Task: estimate the VASP (PBEsol, Makov-Payne) result for threefold-coordinated F adjacent to two Sc atoms in 3 nm HfO2 on 1 nm SiO2 with a +0.2 V dipole.
Answer: binding energy 0.825 eV, common logarithm of the drift in threshold voltage in mV -0.653, log₁₀ JG (A cm⁻²) -3.04 and log₁₀ RTN (µV) 2.18

Task: estimate the PySCF (PBE0-D3 in an embedded cluster) result for N2/NaF(001) (ε = +1%).
Answer: binding energy 0.0815 eV

Q: What does CCSD(T) embedded in MP2 and periodic PBE-D3 give for the C2H4···Ca adsorption complex with Ca embedded in MgO(001) at −1% substrate strain?
A: The binding energy is 0.326 eV.

Q: What does our DFT code (r2SCAN, Freysoldt) give for an isolated Nb impurity in HfO2 at Δμ(O) = −1 eV?
A: The binding energy is 0.000 eV.

Task: estimate the VASP (PBE-D3) result for N2 on Zn in MgO(001) at −1% strain.
Answer: binding energy 0.0556 eV

Q: What does VASP (PBE-D3) give for H2O on Na in LiF(001) at −2% strain?
A: The binding energy is 0.449 eV.